Computed values

crystal & case & theory & remark & result \\
\hline
a-InGaO (In:Ga = 3:1) & In atom (bonded to 5 O at 2.02 to 2.35 Å), pristine, quenched model 1 & HSE06 on r2SCAN geometries & such values missed their lab check, which had only other elements; a learned potential made the glass & ¹¹⁵In NMR quadrupolar coupling parameter C_Q -213 MHz \\
R3m phase of InGaZnO₄ with zirconium impurities occupying 6.25% of the zinc lattice sites (7.7×10²⁰ per cm³) & layered Ga/Zn ordering, periodically repeated neutral impurities, r2SCAN lattice of the pure host crystal, spin-orbit coupling not included & TASK on r2SCAN geometries & not checked against measurements & free electrons per dopant 2 \\
dissociative electron attachment to gas-phase AsHI yielding I⁻ and AsH & - & ωB97M-V//ωB97X-D3(BJ) & not checked against measurements & 0 K thermochemical threshold energy -0.95 eV \\
SiH2(NEt2)2 adsorbed on bare cubic TaN(100), distorted & molecular adsorption, coverage 0.65 nm⁻² & vdW-DF2 & the thin slab distorts; the surface is metastable, as it has a lower form & shortest bond length between an Si atom of the adsorbate and an N atom of the surface 1.77 Å \\
gas-phase dissociative ionization e⁻ + SnMe3(NHtBu) → SnMe3⁺ + NHtBu + 2 e⁻ & - & r2SCAN-D4//ωB97X-D3(BJ) & not checked against measurements & 0 K thermochemical threshold energy 9.18 eV \\
dissociation of adsorbed RuH(PF₂)(PF₃)₂ into adsorbed Ru(PF₂)(PF₃)₂ and H on Ru(0001) & - & RPBE//rev-vdW-DF2 & - & forward activation barrier from the adsorbed reactant 0.27 eV \\
aqueous cleavage of the Sb-O bond of Sb(OH)2-OSb(OH)2 (a cluster model of the native oxide of a III-V compound of Sb) by HCl & associative mechanism, 3 additional explicit waters, preformed etchant complex at 1 mol/L & LC-ωPBE-D3(BJ)/SMD//B3LYP-D4 & this method missed its lab check; no saddle was found, so a constrained structure stands in for it & relative Gibbs energy of TS3 (Sb-O scission, 25 °C, separated reactants = 0) 0.6 kJ mol⁻¹ \\
O vacancy near the interface of SiO₂ on Si₃N₄ & distance to interface 2 = 0.4 Å, in a-Si₃N₄, Si coordination number 2 & TASK & one site in one model; the same calculation in HSE06 missed its lab check & effective correlation energy U_eff at charge state +1 -1.00 eV \\
atomic Al adsorbed on Al-terminated Al3Ta(110) & - & optB88-vdW//rev-vdW-DF2 & the same calculation in rev-vdW-DF2 missed its lab check & formation energy against Al(s) 0.22 eV \\
the gas-phase dissociation SiCl2(NEtMe)⁺ → SiCl(NEtMe) + Cl⁺ & - & ωB97M-V//ωB97X-D3(BJ) & not checked against measurements & fragmentation energy at 0 K 9.08 eV \\
a-InZnO (In:Zn = 2:1) & In atom (neighbours O at 2.10, 2.11, 2.21, 2.25 and 2.35 Å; nearest metal Zn at 3.09 Å; 2.03 Å from the defect) at an O vacancy holding one H (charge 0; as H on metal; the missing O was bonded to 3 In; nearest metals In at 2.0 Å, In at 2.0 Å, In at 2.7 Å, In at 3.4 Å and In at 3.5 Å) & HSE06 on r2SCAN geometries & not checked against measurements; a learned potential made the glass; it may ionize in a larger cell; this method's Ga and In couplings were 30 to 70% too small in two measured radicals; the isotropic part lacks core polarization; this form is never the stable one in HSE06 & isotropic hyperfine parameter a for In-115 750 MHz; smallest-magnitude principal value of the ¹¹⁵In hyperfine tensor 719 MHz; principal ¹¹⁵In hyperfine coupling constant of intermediate magnitude 722 MHz; ¹¹⁵In A-tensor principal value (largest by absolute value) 809 MHz \\
isolated Fe atom on suspended pristine graphene & where the atom settles on the sheet & r2SCAN+rVV10 & - & QTAIM charge of Fe 0.31 e; Hirshfeld atomic spin moment, Fe 3.94 μB; total magnetic moment 4 μB; shortest Fe-C distance 2.36 Å \\
aqueous cleavage of the Si-B bond of Si(OH)3-BH3⁻ (a cluster model of boron-doped silicon) by OH⁻ & 3 further explicit waters, etchant at 1 mol/L, an alternative to the lowest path found, dissociative path & ωB97M-V/C-PCM//B3LYP-D4 & this method missed its lab check; continuum solvation is poor at so high a charge & Gibbs energy of activation at 25 °C taken as the largest increase from the reactants or any preceding minimum 163.1 kJ mol⁻¹ \\
fluorine–vanadium neutral-atom pair in isolation & lowest-energy state found, with respect to the isolated atoms & scalar-relativistic ωB97M-V & not checked against measurements & interaction potential at an internuclear distance of 1.5 Å -4.016 eV \\
homogeneous gas-phase protolytic reaction between Ti(CH₃)Cl₃ and HCl producing TiCl₄ and CH₄ & - & r2SCAN-D4//ωB97X-D3(BJ) & the same calculation in ωB97M-V missed its lab check on activation energies & enthalpy of the singlet transition state relative to the separated reactants at 298 K 33.1 kJ mol⁻¹ \\
Al-substituted rutile TiO₂ (8-f.u. supercell, 2 Al_Ti, 1 oxygen vacancy) & lowest-energy arrangement considered, -2% biaxial epitaxial strain, (100) film, SG P1, axes as in ideal rutile & GGA-PBEsol & the same calculation in r2SCAN+rVV10 missed its lab check; r2SCAN+rVV10 missed a lab check of how strain shifts anatase's soft mode; undoped rutile TiO2 comes out much too soft & a-axis soft-mode frequency 260 1/cm; polar soft-mode frequency ωSM along b 260 1/cm; soft-mode frequency along the c axis 128 1/cm; a-axis soft-mode contribution normalized to the a-axis ionic dielectric constant 0.18; relative weight of the soft mode in the phonon part of the permittivity (E ∥ b) 0.13; relative weight of the soft mode in the phonon part of the permittivity (E ∥ c) 0.12 \\